| Formula | Space group | Functional | Result |
|---|---|---|---|
| Zr2TeSe2 | C2/c | r²SCAN | mean Bader effective charge QB of Zr 1.75 e; mean Bader effective charge QB of Te -1.03 e; mean Bader effective charge QB of Se -1.24 e |
| Ca2Bi2Se5 | P-3m1 | r2SCAN+rVV10 | mean Bader effective charge QB of Ca 1.49 e; mean Bader effective charge QB of Bi 1.14 e; mean Bader effective charge QB of Se -1.05 e |
| α-Hf2O(PO4)2 | - | r²SCAN | mean Bader effective charge QB of Hf 2.82 e; mean Bader effective charge QB of P 3.91 e; mean Bader effective charge QB of O -1.50 e |
| KNaGa2I4 | P2/m | r2SCAN+rVV10 | mean Bader effective charge QB of K 0.80 e; mean Bader effective charge QB of Na 0.87 e; mean Bader effective charge QB of Ga 0.57 e; mean Bader effective charge QB of I -0.71 e |
| RbNaCd3S4 | Cm | r2SCAN+rVV10 | mean Bader effective charge QB of Rb 0.83 e; mean Bader effective charge QB of Na 0.84 e; mean Bader effective charge QB of Cd 0.90 e; mean Bader effective charge QB of S -1.10 e |
| Ta3VCr7Al | P3m1 | r²SCAN | mean Bader effective charge QB of Ta 0.63 e; mean Bader effective charge QB of V 0.27 e; mean Bader effective charge QB of Cr -0.43 e; mean Bader effective charge QB of Al 0.87 e |
| Cs2NbF6 | P-3m1 | r²SCAN | mean Bader effective charge QB of Cs 0.94 e; mean Bader effective charge QB of Nb 2.70 e; mean Bader effective charge QB of F -0.76 e |
| Sc6CrBi2 | P-62m | r²SCAN | mean Bader effective charge QB of Sc 1.22 e; mean Bader effective charge QB of Cr -3.15 e; mean Bader effective charge QB of Bi -2.07 e |
| tellurohauchecornite (BiNi9TeS8) | - | r²SCAN | mean Bader effective charge QB of Bi 0.99 e; mean Bader effective charge QB of Ni 0.49 e; mean Bader effective charge QB of Te -0.06 e; mean Bader effective charge QB of S -0.67 e |
| Cu6ScO8 | Fm-3m | r²SCAN | mean Bader effective charge QB of Cu 1.12 e; mean Bader effective charge QB of Sc 2.14 e; mean Bader effective charge QB of O -1.11 e |
| LaAu2 | I41/amd | r²SCAN | mean Bader effective charge QB of La 1.69 e; mean Bader effective charge QB of Au -0.85 e |
| BaAu3Al2 | Cmcm | r²SCAN | mean Bader effective charge QB of Ba 1.34 e; mean Bader effective charge QB of Au -1.65 e; mean Bader effective charge QB of Al 1.81 e |
| NaMg3AlMo5O20 | P-1 | r²SCAN | mean Bader effective charge QB of Na 0.91 e; mean Bader effective charge QB of Mg 1.78 e; mean Bader effective charge QB of Al 2.61 e; mean Bader effective charge QB of Mo 2.76 e; mean Bader effective charge QB of O -1.13 e |
| Na3Zn2PdO6 | C2/m | r²SCAN | mean Bader effective charge QB of Na 0.86 e; mean Bader effective charge QB of Zn 1.36 e; mean Bader effective charge QB of Pd 1.50 e; mean Bader effective charge QB of O -1.13 e |
| CaHf4Ir5 | P4/mmm | r²SCAN | mean Bader effective charge QB of Ca 1.35 e; mean Bader effective charge QB of Hf 1.80 e; mean Bader effective charge QB of Ir -1.71 e |
| SrCaPdAg | Amm2 | r²SCAN | mean Bader effective charge QB of Sr 1.30 e; mean Bader effective charge QB of Ca 1.35 e; mean Bader effective charge QB of Pd -1.48 e; mean Bader effective charge QB of Ag -1.17 e |
| PtAu4 | Cmmm | r²SCAN | mean Bader effective charge QB of Pt -0.08 e; mean Bader effective charge QB of Au 0.02 e |
| Rb2CdP2Se6 | P21/c | r2SCAN+rVV10 | mean Bader effective charge QB of Rb 0.84 e; mean Bader effective charge QB of Cd 0.88 e; mean Bader effective charge QB of P 0.43 e; mean Bader effective charge QB of Se -0.57 e |
| LaYRh4Sn2 | P-6m2 | r²SCAN | mean Bader effective charge QB of La 1.49 e; mean Bader effective charge QB of Y 1.75 e; mean Bader effective charge QB of Rh -0.95 e; mean Bader effective charge QB of Sn 0.27 e |
| Na2TiF5 | P21/c | r2SCAN+U | mean Bader effective charge QB of Na 0.91 e; mean Bader effective charge QB of Ti 2.20 e; mean Bader effective charge QB of F -0.80 e |
| SrLaIn2 | Pmmm | r²SCAN | mean Bader effective charge QB of Sr 1.27 e; mean Bader effective charge QB of La 1.16 e; mean Bader effective charge QB of In -1.21 e |
| Na2Ni3O7 | P-1 | r2SCAN+U | mean Bader effective charge QB of Na 0.89 e; mean Bader effective charge QB of Ni 1.54 e; mean Bader effective charge QB of O -0.91 e |
| ZrCo4Pd | F-43m | r²SCAN | mean Bader effective charge QB of Zr 1.63 e; mean Bader effective charge QB of Co -0.24 e; mean Bader effective charge QB of Pd -0.68 e |
| Zn2GeSiP4 | I-4 | r²SCAN | mean Bader effective charge QB of Zn 0.66 e; mean Bader effective charge QB of Ge 0.78 e; mean Bader effective charge QB of Si 2.12 e; mean Bader effective charge QB of P -1.06 e |